Pca2_1 Hf0.5Zr0.5O2 (011) slab in vacuum (8 cation layers), polar axis along c, alternating Hf and Zr planes, 4 H2O adsorbed on each surface and 1 H⁺ transferred from the positive to the negative surface per 37 Å² cell by r²SCAN+rVV10 (remark: not checked against measurements; some molecules are loosely bound and turn easily; sensitive to the arrangement of H; the k-mesh can miss a band edge) => bulk-referenced electron affinity (positive polarization face) 1.97 eV, electron affinity χ of the negatively poled surface, referenced to the bulk conduction band minimum 1.79 eV